Simulation summary

formula  case  method  remark  result
HCOOH adsorbed on Rh(111) precovered with 1.9 (MeCp) per nm²  1.57 nm² cell  rev-vdW-DF2  -  sum of net atomic Bader charges over the adsorbate -0.10 e; adsorbate-induced work function change -0.12 eV; ω_max of the adsorbate (harmonic) 2965 1/cm
Pt(CH3)Cp adsorbed on Pt(111)  -  rev-vdW-DF2  an adsorbate's ring lies on the surface, and has nearly left its metal  sum of net atomic Bader charges over the adsorbate 0.21 e; work function change upon adsorption at one adsorbate per 1.29 nm² -1.13 eV; ω_max of the adsorbate (harmonic) 3093 1/cm
H2O2 on 1 ML H-capped Si(110) (one H atop each top Si)  undissociated, 0.80 molecules/nm²  r²SCAN+rVV10  at best metastable, as a reacted form is lower in r2SCAN+rVV10  adsorbate charge state from Bader charge analysis (net charge, electron gain negative) -0.02 e; adsorbate-induced shift of the vacuum level 0.47 eV
CH2CHCH(CH2)O* on Ir(100)  -  rev-vdW-DF2  -  sum of net atomic Bader charges over the adsorbate -0.56 e; work function change upon adsorption at one adsorbate per 1.19 nm² -0.76 eV; ω_max of the adsorbate (harmonic) 3113 1/cm
SiHCl2 adsorbed on (112)-oriented, Si-terminated tetragonal WSi2 after predeposition of 14.5 Si atoms per nm²  1.24 nm² surface supercell  rev-vdW-DF2  an adsorbed state may be short-lived; the search may have missed a lower arrangement of the layer  sum of net atomic Bader charges over the adsorbate -0.18 e; adsorbate-induced work function change 0.19 eV; ω_max of the adsorbate (harmonic) 2151 1/cm
Ti(C6H6)2 adsorbed on Si-terminated C54-TiSi2(111) precovered with 8.8 Cl per nm²  1.82 nm² cell  rev-vdW-DF2  the surface itself rearranges; an adsorbed state may be short-lived; the layer has a lower arrangement that the search missed; may include a further rebuilding of the surface  sum of net atomic Bader charges over the adsorbate 0.95 e; adsorbate-induced work function change -1.60 eV; ω_max of the adsorbate (harmonic) 3131 1/cm
Ru(acac)3 adsorbed on Ru(0001) precovered with 5.0 CH3 per nm²  1.59 nm² cell, acac: acetylacetonate  rev-vdW-DF2  -  sum of net atomic Bader charges over the adsorbate -1.04 e; adsorbate-induced work function change -0.21 eV; ω_max of the adsorbate (harmonic) 3102 1/cm
Ni(NO) surface species on NiSi(010) with Ni and Si in the outermost layer (axis lengths b < a < c)  -  rev-vdW-DF2  -  sum of net atomic Bader charges over the adsorbate -1.88 e; work function change upon adsorption at one adsorbate per 1.16 nm² 0.33 eV; ω_max of the adsorbate (harmonic) 752 1/cm
CH adsorbed on the Si-terminated TaSi2(10-12) surface precovered with 7.9 Si atoms/nm²  1.53 nm² surface supercell  rev-vdW-DF2  -  sum of net atomic Bader charges over the adsorbate -1.84 e; adsorbate-induced work function change -0.14 eV; ω_max of the adsorbate (harmonic) 3001 1/cm
Mo((CH3)3CN)2Cl2 adsorbed on Mo(110) precovered with 3.4 C2H5 per nm²  1.75 nm² surface supercell  rev-vdW-DF2  it may split as it lands  sum of net atomic Bader charges over the adsorbate -1.90 e; adsorbate-induced work function change -0.12 eV; ω_max of the adsorbate (harmonic) 3038 1/cm
Ni(CH3)Cl adsorbate on NiAl(100), Al-terminated  -  rev-vdW-DF2  -  sum of net atomic Bader charges over the adsorbate -2.46 e; work function change upon adsorption at one adsorbate per 1.0 nm² 0.16 eV; ω_max of the adsorbate (harmonic) 3006 1/cm
atomic H adsorbed on Si-terminated CoSi2(111) precovered with 2.7 Me-amd per nm²  1.49 nm² cell, Me-amd: N,N'-dimethylacetamidinate  rev-vdW-DF2  the layer rearranges into a lower form than its reference  sum of net atomic Bader charges over the adsorbate -0.38 e; adsorbate-induced work function change -0.03 eV; ω_max of the adsorbate (harmonic) 1632 1/cm